Calculated properties

Q: What does transition-state theory on ωB97M-V//PBE0-D3(BJ) give for the gas-phase reaction SiH3Me + H2O → SiH3(OH) + CH4 (remark: not checked against measurements; the barrier from the reactants' complex may be much higher)?
A: The log10 k_eff (s⁻¹) per molecule at 100 Pa co-reactant pressure and 200 °C is -17.8, the log10 k_eff (s⁻¹) per molecule at 100 Pa co-reactant pressure and 300 °C is -14.2 and the log10 k_eff (s⁻¹) per molecule at 100 Pa co-reactant pressure and 400 °C is -11.6.

Q: What does transition-state theory on ωB97M-V//PBE0-D3(BJ) give for the gas-phase reaction Ti(OMe)4 + SiH4 → TiH(OMe)3 + SiH3(OMe) (remark: not checked against measurements; the saddle lies below the separated products; a lower saddle may have been missed)?
A: The log10 k_eff (s⁻¹) per molecule at 100 Pa co-reactant pressure and 200 °C is -4.0, the log10 k_eff (s⁻¹) per molecule at 100 Pa co-reactant pressure and 300 °C is -2.9 and the log10 k_eff (s⁻¹) per molecule at 100 Pa co-reactant pressure and 400 °C is -2.2.

Task: estimate the transition-state theory on r2SCAN-D4//PBE0-D3(BJ) result for the gas-phase reaction WOF4 + NH3 → WOF3(NH2) + HF (remark: not checked against measurements; the barrier from the reactants' complex may be much higher).
Answer: log10 k_eff (s⁻¹) per molecule at 100 Pa co-reactant pressure and 200 °C -5.6, log10 k_eff (s⁻¹) per molecule at 100 Pa co-reactant pressure and 300 °C -4.1 and log10 k_eff (s⁻¹) per molecule at 100 Pa co-reactant pressure and 400 °C -3.1

Q: What does transition-state theory on CCSD(T)//PBE0-D3(BJ) give for the gas-phase reaction AlHMe2 + NH3 → AlHMe(NH2) + CH4 (remark: not checked against measurements; the barrier from the reactants' complex may be much higher)?
A: The log10 k_eff (s⁻¹) per molecule at 100 Pa co-reactant pressure and 200 °C is 0.0, the log10 k_eff (s⁻¹) per molecule at 100 Pa co-reactant pressure and 300 °C is 0.5 and the log10 k_eff (s⁻¹) per molecule at 100 Pa co-reactant pressure and 400 °C is 0.8.